Q: What does revTPSS give for HfZr3Se2S6 (C2) (remark: doubtful: it includes the strain energy of another functional's geometry)?
A: The energy relative to the composition-weighted average of HfZr₃S₈ and HfZr₃Se₈ in their C222 forms is 11.90 meV/atom.